DFT results

manganese gallium sulfide (space group R3m), 2D slab, 1-layer; PBE+D3(BJ); N(E) within ~0.2 eV of E_F: 0.309 states/eV per atom; near-E_F spin polarization: 4.31 %; largest atomic spin magnetic moment: 3.828 μ_B
Sn3SiS8 (space group C2/m); MACE-MPA-0+D3(BJ) (machine-learned potential) (remark: without LO-TO splitting); highest-frequency Γ mode without LO–TO splitting: 379 cm⁻¹
MoZrS₄ (space group P6̄m2), Se_S (next to 3 Mo), 1 of 16 replaced; r2SCAN+D3(BJ) (remark: doubtful); N(E) within ~0.4 eV of E_F: 0.162 states/eV per atom
BaGeO3 (space group P63/mmc); DFT (PBEsol); hole conductivity effective mass (directional harmonic mean): 2.321 m_0
SnHfO₄ (0 1 0) surface (space group P2₁/m), 7.0 Å thick; PBE0@PBE; ionization potential: 8.85 eV
K₂O₆BrCl (space group R3m), neutral V_Cl, 70-site supercell; DFT (r2SCAN); average outward movement of the atoms coordinating the defect site: -0.412 Å; greatest distance moved by any host atom: 1.236 Å
Zr₂ScCN₂ (space group P3m1), neutral V_Zr (next to 3 C and 3 N), 24-site supercell; DFT (PBEsol); average outward movement of the atoms coordinating the defect site: 0.095 Å; greatest distance moved by any host atom: 0.129 Å
SnGeSSe3 (space group P3m1); PBE+D3(BJ); calculated gap between the highest occupied and lowest unoccupied levels: 0.000 eV
Si₄C₃Ge (space group P4̄m2), neutral Si_Ge, 32-atom host supercell, chemical potentials taken from the elemental phases; PET-MAD-S 1.6 (machine-learned potential); ΔE_f: -0.27 eV
Al₂In₃P₃As₂ (space group Cm); DFT (PBE); formation enthalpy: -0.35 eV/atom
orthorhombic indium(II) sulfide (0 1 0) surface (space group Pnnm), 16.0 Å thick; DFT-LDA; work function: 4.47 eV
Al₂GaInP₄ (112̄0) surface (space group P3m1), 7.8 Å thick; HSE06@PBE; calculated minimum direct band gap: 2.549 eV